Computed values

With PET-OMAD-S (machine-learned potential), we obtain for Ni5Zn2Al3 in P4/mmm a volume of 12 Å³/atom. Calculations on InCu3O2 in P2 (biaxially strained by +3.6% in the (001) plane, cell otherwise fixed) with DFT (PBE) (remark: doubtful) yield an energy relative to the unstrained cell of 11.59 meV/atom. Calculations on SnZrSiO6 in P2 with DFT (PBE) (remark: doubtful) yield a hole mass (harmonic mean over directions) of 3.140 m_e. With DFT (PBEsol), we obtain for CoNiAl2 in Pmc2_1 a formation energy of -0.5 eV/atom. With DFT (PBEsol), we obtain for Ni2Cu3Al2 in R3m a formation energy of -0.1 eV/atom. Calculations on Pb2SnTiO6 in P4mm with DFT (PBEsol) yield a hole mass (harmonic mean over directions) of 0.656 m_e. With DFT (PBE), we obtain for ferroelectric LiTaO3 in R3c (+2.4% biaxial strain in the (0001) plane, other dimensions held) an electron effective mass of 1.02 m_e. With rev-vdW-DF2, we obtain for gray tin (elemental tin) a bulk modulus of 38 GPa. Experimentally, Sn (Fd-3m) has a bulk modulus of 42.6 GPa (α (diamond cubic)). Calculations on cubic perovskite barium metastannate with RPBE yield a calculated smallest direct gap of 1.424 eV. When it is measured, the smallest direct gap is 3.5 eV (single crystal, onset of direct absorption, approximate, ellipsometry). Calculations on ordered GaTe0.5Se0.25S0.25 in P3m1 ([11-20] axis strained uniaxially by -1.6%) with PBE+D3(BJ) yield an energy relative to the unstrained cell of 1.701 meV/atom and a uniaxial stress, positive in tension of -1.238 GPa. With r2SCAN+D3(BJ), we obtain for Td-tantalum iridium tetratelluride (biaxial ε_∥ = +1%, (001) plane) a volume of 27 Å³/atom. With DFT (PBEsol), we obtain for ZrVSi2 in Pmmm a volume of 15 Å³/atom. Calculations on beta-ThNi2P2 (biaxial ε_∥ = +0.75%, (100) plane) with r2SCAN meta-GGA yield a volume of 15 Å³/atom. Calculations on corundum-type divanadium trioxide (nonmagnetic calculation) with PBE+U yield an energy relative to the ferromagnetic start of 1915 meV per V atom. With SevenNet-l3i5 (machine-learned potential), we obtain for ordered ScIn0.5Al0.5O3 in P-6m2 (remark: without LO-TO splitting) a highest zone-center phonon of 745 cm-1. Calculations on ordered KTa0.5Nb0.5O3 in Fm-3m with DFT (PBE) yield a calculated band gap of 1.7 eV. Measurements on KTa0.5Nb0.5O3 (alloy) find a band gap of 3.6 eV. With DFT (PBE), we obtain for ordered Sr0.5Ba0.5ZrO3 in Pmm2 a density of 5.612 g/cm³, a mean distance to the nearest neighbour of 2.242 Å, a lattice constant a of 4.204 Å, a lattice constant b of 8.405 Å, a lattice constant c of 4.215 Å and a mean distance from the Ba site to its 4 nearest neighbours of 2.954 Å. Calculations on w-boron nitride in P6_3mc ([11-20] axis strained uniaxially by +3%) with DFT (PBE) yield a mean electronic relative permittivity of 4.630. Experimentally, unstrained BN (cubic) has an electronic permittivity of 4.5 (polycrystal, 298 K, hot-pressed compact of crystallites, infrared reflectivity oscillator analysis). With WC, we obtain for YAl2 in Fd-3m (on the lattice of LuAl2) a density of states within about 0.2 eV of the Fermi level of 0.648 states/eV per atom. Calculations on CdSnO2 in P4mm with PBEsol+D3(BJ) yield a calculated smallest direct gap of 0.943 eV. With DFT-LDA, we obtain for Ta2Nb2AsBi3 in C2 (+2% biaxial strain in the (001) plane) (remark: doubtful) an energy relative to the unstrained cell of 15.09 meV/atom. With DFT (PBEsol), we obtain for Ca2OsH6 in Fm-3m (biaxial ε_∥ = +1%, (110) plane) a lowest optical phonon at the zone centre (negative if imaginary) of 165.5 cm⁻¹. Calculations on Ga3PAsSb in P3m1 with PET-OMAD-S (machine-learned potential) yield an elastic constant C44 of 31.20 GPa, a Poisson's ratio (Hill average) of 0.262, a Vickers hardness (empirical estimate) of 5.221 GPa, a longitudinal speed of sound in a polycrystal of 4.573 km/s, a transverse speed of sound in a polycrystal of 2.598 km/s and an elastic Debye temperature of 299.8 K. Calculations on ordered Hf0.375Zr0.375Ti0.25O2 in C2 (biaxial ε_∥ = +0.5%, (010) plane) with DFT (PBE) yield a volume of 11 Å³/atom.